Task: estimate the PBE result for ordered Sc<sub>0.75</sub>Al<sub>0.25</sub>N (Pm-3m).
Answer: calculated bandgap 0.35 eV

Task: estimate the r2SCAN result for half-Heusler MgCuBi (F-43m).
Answer: calculated bandgap 0.00 eV

Q: What does HSE06 give for antifluorite sodium telluride (external pressure of 4 GPa)?
A: The calculated bandgap is 3.33 eV.

Task: estimate the HSE06 result for ScAlN2 (P3m1) (-1.5% biaxial strain in the (0001) plane).
Answer: calculated bandgap 4.46 eV